formula; space group; case; functional; net magnetic moment [μB per atom]
MnFe; Pm-3m, #221; -3% uniaxial strain along [111]; DFT (LDA); 1.45
ScCuCr2S4; P4/mmm; -; DFT (r2SCAN); 0.00